Computed values

r²SCAN+rVV10 gives a single C adatom on Ru(0001) (remark: the program warned about an electronic state) an adatom–Ru bond length (shortest) at the lowest-barrier diffusion transition state of 1.84 Å, a height above the topmost atom of the clean surface at the saddle point of the lowest-barrier hop of 1.15 Å, a Bader charge at the transition state for the most favourable hop of -0.62 e and an absolute Hirshfeld spin moment of the adatom at the saddle point of the easiest hop of 0.00 μ_B.